Calculated properties

r2SCAN, harmonic predicts that TiIr2Zn (Fm-3m) (element: Zn) has a r2SCAN rms vibrational amplitude of Zn per Cartesian direction at 298 K of 0.066 angstrom.
r2SCAN, harmonic predicts that Zn$_5$Mo (P$\bar{3}$m1, No. 164) (element: Zn) has a r2SCAN rms vibrational amplitude of Zn per Cartesian direction at 298 K of 0.09 angstrom.